First-principles data

1. Sb3AlPAs3 in R3m: PBEsol+SOC (remark: doubtful: it includes the strain energy of another functional's geometry) E_f 0.12 eV per atom
2. Ta2Ti3CN4 in P-6m2: DFT-PBEsol E_f -1.26 eV per atom
3. HgAg2GeS2TeSe in P1: DFT (LDA) (remark: doubtful: it includes the strain energy of another functional's geometry) E_f -0.16 eV per atom
4. molybdenum disilicide in P4/mmm: r2SCAN+SOC E_f 0.24 eV per atom [experiment: MoSi2 (I4/mmm): formation enthalpy -131.4 kJ/mol (298 K)]
5. GeTaSi2C3Sn in Cm: DFT (LDA) (remark: doubtful: it includes the strain energy of another functional's geometry) E_f 0.40 eV per atom
6. SnZn2Se4 in I-42m: DFT-PBEsol E_f -0.50 eV per atom
7. SrPtAl2Si in I4mm: PET-OMAD-S (machine-learned potential) E_f -0.78 eV per atom
8. Sn2CP4 in Aea2: rev-vdW-DF2 (remark: doubtful: it includes the strain energy of another functional's geometry) E_f 0.41 eV per atom
9. Rb2AsPS4 in P1: MS2 (remark: doubtful: it includes the strain energy of another functional's geometry) E_f -0.71 eV per atom
10. Ag5Pt3 in R-3m: DFT-PBEsol E_f -0.01 eV per atom
11. Ba4TeS3 in Pm-3m: DFT-r2SCAN E_f -2.28 eV per atom
12. Zr3Se3S2Te in P1: r2SCAN+rVV10 E_f -1.58 eV per atom